We ran RPBE on rescaled r2SCAN geometries on interstitial C in Ta2N [P-31m] (C takes a site of N and pushes that atom out, under 1 bar each of CH4 and H2, if no compound forms) (remark: not checked against measurements; the lowest interstitial has a host atom off its site, which may take a high barrier to reach; in the undisturbed crystal it would dissolve less, bind to vacancies more strongly and perhaps move faster) and found that its log₁₀ c$_{eq}$ (dissolved C atoms per host atom, T = 100 °C) is -6.1.